Computed values

rev-vdW-DF2//r2SCAN+rVV10 run on bare TiN(100), RuO4 adsorbed on a full inhibitor layer of 1-hexyne (bound by BuCCH → C6H9* + ½ H2; 5.6 per nm²), less one molecule per cell,, 1.78 nm² cell (remark: not checked against measurements; its electronic state is in doubt; the adsorbed precursor is ionized, so this holds only at about one per cell) finished: molecular ΔE_ads (negative for binding) = -0.83 eV
HSE06-D3(BJ)//r2SCAN+rVV10 run on amorphous HfO2 with 6.7 OH per nm², dicarbonyl(cyclopentadienyl)cobalt adsorbed, 1.19 nm² cell (remark: not checked against measurements; one patch of a glass that a learned potential made) finished: molecular ΔE_ads (negative for binding) = -1.11 eV